Relaxed structures from a DFT study of the gas-phase reaction MoO2(acac)2 + SiH(NH2)3 → MoH(O)2(acac) + Si(NH2)3(OC(CH3)(CHC(O)(CH3))); second reactant: a molecular model of a hydride on nitride, surface modeled: silicon nitride, acac: acetylacetonate

They can include metastable forms and fragments. Learned potentials proposed many of the starting structures.

A free molecule (5 C, 13 H, 3 N, 2 O and 1 Si atoms, singlet), relaxed in ωB97X-D3(BJ):
24
pbc="F F F"
C 0.742 3.077 -1.485
H 0.792 3.044 -2.581
H 1.727 3.35 -1.073
H 0.029 3.856 -1.168
C 0.309 1.728 -0.944
O 0.055 0.803 -1.712
C 0.221 1.616 0.513
H 0.583 2.458 1.106
C -0.343 0.577 1.185
C -0.458 0.559 2.682
H -1.516 0.437 2.965
H 0.088 -0.315 3.072
H -0.059 1.473 3.141
O -0.899 -0.483 0.607
Si -0.314 -1.743 -0.334
N 1.384 -1.527 -0.43
H 1.726 -0.719 -0.926
H 1.935 -2.344 -0.648
N -0.49 -3.267 0.429
H 0.099 -3.513 1.209
H -1.411 -3.667 0.521
N -1.374 -1.805 -1.667
H -1.46 -0.965 -2.219
H -1.367 -2.632 -2.244

The products' complex (10 C, 21 H, 1 Mo, 3 N, 6 O and 1 Si atoms, singlet), relaxed in ωB97X-D3(BJ):
42
pbc="F F F"
Mo 2.256 -0.235 0.254
C -1.111 -0.695 3.002
H -0.815 -1.73 3.23
H -1.903 -0.73 2.238
H -1.496 -0.213 3.909
C 0.063 0.044 2.42
O 0.606 -0.539 1.407
C 0.461 1.265 2.945
H -0.071 1.649 3.815
C 1.516 2.046 2.394
C 1.865 3.369 3.029
H 1.839 4.155 2.259
H 2.9 3.312 3.402
H 1.193 3.635 3.855
O 2.19 1.711 1.39
C -1.958 -2.935 0.06
H -2.986 -2.624 0.297
H -1.954 -3.969 -0.306
H -1.366 -2.879 0.986
C -1.359 -1.988 -0.936
O -1.52 -0.728 -0.624
C -0.685 -2.434 -2.044
H -0.564 -3.503 -2.208
C -0.057 -1.511 -2.923
C 0.825 -2.005 -4.03
H 0.507 -2.989 -4.4
H 1.836 -2.104 -3.602
H 0.86 -1.273 -4.849
O -0.186 -0.267 -2.79
O 3.487 -0.77 1.259
O 2.08 -1.388 -0.96
N -1.963 1.45 -2.502
H -1.9 1.186 -3.469
H -2.437 2.322 -2.342
Si -0.983 0.785 -1.274
H 3.228 0.836 -0.647
N -1.574 1.795 0.036
H -1.082 1.777 0.918
H -2.567 1.758 0.222
N 0.741 1.16 -0.989
H 0.834 2.078 -0.567
H 1.251 1.174 -1.865

The reactants' complex (10 C, 21 H, 1 Mo, 3 N, 6 O and 1 Si atoms, singlet), relaxed in ωB97X-D3(BJ):
42
pbc="F F F"
Mo -1.213 1.057 -1.477
C 1.261 -2.204 -3.345
H 1.138 -1.815 -4.367
H 1.203 -3.3 -3.358
H 2.256 -1.89 -2.993
C 0.214 -1.577 -2.46
O 0.223 -0.321 -2.39
C -0.699 -2.402 -1.753
H -0.633 -3.482 -1.882
C -1.631 -1.906 -0.854
C -2.528 -2.821 -0.072
H -2.354 -2.654 1.001
H -3.576 -2.559 -0.284
H -2.353 -3.877 -0.314
O -1.808 -0.65 -0.595
C 1.185 4.502 -2.247
H 1.681 4.207 -3.185
H 0.265 5.043 -2.52
H 1.846 5.163 -1.672
C 0.813 3.264 -1.482
O 0.056 2.445 -2.148
C 1.276 3.043 -0.197
H 1.898 3.808 0.265
C 1.097 1.81 0.493
C 1.747 1.595 1.833
H 2.302 0.646 1.824
H 0.935 1.483 2.57
H 2.408 2.422 2.121
O 0.417 0.856 0.032
O -2.182 0.982 -2.835
O -2.027 2.03 -0.385
N 0.471 -1.777 1.663
H 0.793 -2.688 1.384
H 0.612 -1.059 0.968
Si -0.479 -1.495 3.059
H -1.201 -2.777 3.33
N -1.383 -0.095 2.677
H -1.705 0.084 1.737
H -1.94 0.369 3.375
N 0.252 -1.167 4.581
H 0.845 -0.363 4.716
H 0.519 -1.929 5.185
